DFT results

Formula, Space group, Method, Calculated electronic band gap [eV]
Ti₂AgAl₃, "P2/m, monoclinic", HSE06, 0.00